Crystal & Space group & Functional & Volume [Å³ per atom] \\
\hline
orthorhombic C2CrSc & Pnma & DFT (PBEsol) & 10.1 \\